Simulation summary

Crystal & Symmetry & Case & Functional & Bulk modulus B$_{0}$ [GPa] & observed \\
\hline
ScPt$_{4}$AuGe & P4/mmm & spin-restricted & DFT (r2SCAN) & 196 & - \\
Os$_{2}$HfIn & Fm-3m & - & DFT (r2SCAN) & 226 & - \\
ErRhSn & P-62m & - & DFT (PBE) & 110 & - \\
Si3N4 & R3c & - & DFT (PBE) & 219 & Si3N4 (β, P63/m): bulk modulus 220 GPa (ceramic, isotropic polycrystal) \\
YNiBC & P4/nmm & - & DFT (r2SCAN) & 169 & - \\
LiSrSb & P-6m2 & spin-restricted & r2SCAN+rVV10 & 35 & - \\
B1 barium monoxide & - & - & DFT (r2SCAN) & 76 & bulk modulus 66.2 GPa (halite, 298 K, isothermal, K' fixed at 5.7) \\
alpha-lead orthovanadate & - & - & DFT (r2SCAN) & 38 & - \\
Zr$_{3}$Bi & I-4 & - & DFT (r2SCAN) & 101 & - \\
RbAl2NbO6 & P-31m & - & r2SCAN+rVV10 & 68 & - \\
Hf2CoCuSn2 & P3m1 & - & DFT (r2SCAN) & 127 & - \\
Li$_{5}$Sn & Cmcm & - & DFT (r2SCAN) & 26 & - \\